DFT results

crystal	system	method	remark	result
(110) surface of germanium with every outermost atom terminated by a single hydrogen atom	etch step (*Ge)(*GeH)2GeH + H2O(g) + H2O(g) → (*Ge)(*GeH)GeH(OH) + *GeH2 + H2O(g) (H2O breaking the Ge-Ge chain bond, with a second H2O as the proton's relay), 1.36 nm² supercell	r2SCAN+rVV10	not checked against measurements	co-adsorption energy of both molecules before reaction (negative if bound) -0.54 eV; reaction energy (from the separated reactants to the separated products) 0.95 eV; reaction energy (from the separated reactants to the adsorbed products, before desorption) 0.60 eV; desorption energy of the gaseous product 0.35 eV
free pair of neutral neon and iridium atoms	collision: head-on, energy: CM frame, electronic state: lowest found	scalar-relativistic MP2	not checked against measurements; lacks spin-orbit coupling, which matters here; less sure, as one determinant describes the pair poorly	distance of closest approach (at 1 eV) 2.085 Å; distance of closest approach (at 100 eV) 0.962 Å